Computed values

Ba4Mg3Zn (space group P4/mmm, no. 123) was studied in LDA, where its formation energy equals -0.09 eV/atom. Within PET-MAD-S 1.6 (machine-learned potential), PtBiSe (space group Pmn21, no. 31) is found to have a formation energy of -0.36 eV/atom. Within TM, AgCo2Cu2Al5 (space group C2/m, no. 12) (remark: doubtful: it includes the strain energy of another functional's geometry) is found to have a formation energy of -0.23 eV/atom. VPtGa (space group Cmcm, no. 63) was studied in PBEsol, where its formation energy equals -0.50 eV/atom. Hf2ZrSe4Te2 (space group P-3m1, no. 164) was studied in vdW-DF2, where its formation energy equals -1.17 eV/atom. Within r2SCAN+rVV10, MgTi3Ir2NiIn2 (space group Amm2, no. 38) is found to have a formation energy of -0.50 eV/atom. Mg2FeIr4Ge3 (space group P-4m2, no. 115) was studied in PBEsol, where its formation energy equals -0.27 eV/atom. Within PET-OMat-S (machine-learned potential), Y3InN2 (space group P63/mmc, no. 194) is found to have a formation energy of -1.35 eV/atom. CrCo4Ga3 (space group P4/mmm) was studied in r2SCAN, where its formation energy equals -0.12 eV/atom. Ba2Nb3O8 (space group C2/m, no. 12) was studied in PBEsol, where its formation energy equals -2.77 eV/atom. V2S3Se (space group P3m1, no. 156) was studied in LDA (remark: doubtful: it includes the strain energy of another functional's geometry), where its formation energy equals -0.97 eV/atom. Sr2LaO3F (space group P4/nmm, no. 129) was studied in optPBE-vdW (remark: doubtful: it includes the strain energy of another functional's geometry), where its formation energy equals -3.24 eV/atom. Within r2SCAN+rVV10+SOC, Sn4H8N2S2 (space group C2/c, no. 15) is found to have a formation energy of 0.20 eV/atom. Within MS2, BaCaZr2O6 (space group P4/mmm, no. 123) (remark: doubtful: it includes the strain energy of another functional's geometry) is found to have a formation energy of -3.41 eV/atom. Ni3Fe (space group I4/mmm) was studied in PBEsol, where its formation energy equals -0.07 eV/atom. Within r2SCAN, Au5Bi (space group P2/m, no. 10) is found to have a formation energy of 0.08 eV/atom. LuInSe2 (space group R-3m) was studied in r2SCAN, where its formation energy equals -1.44 eV/atom. HoKSe2 (space group R-3m, no. 166) was studied in PET-OMat-S (machine-learned potential), where its formation energy equals -1.76 eV/atom. Within PBEsol+D3(BJ), Li2SnO3 (space group Cmc21) (remark: doubtful: it includes the strain energy of another functional's geometry) is found to have a formation energy of -1.86 eV/atom. In3Sb2As (space group I4/mmm) was studied in PBEsol, where its formation energy equals 0.00 eV/atom. Within HSE06, thortveitite (scandium disilicate) (remark: doubtful: it includes the strain energy of another functional's geometry) is found to have a formation energy of -3.38 eV/atom. Within r2SCAN, chalcopyrite lithium indium telluride is found to have a formation energy of -0.78 eV/atom. CrMn2I6 (space group C2/m, no. 12) was studied in BEEF-vdW, where its formation energy equals -0.67 eV/atom. BaCuSi (space group P63/mmc, no. 194) was studied in rMS-RPBEl, where its formation energy equals -0.21 eV/atom.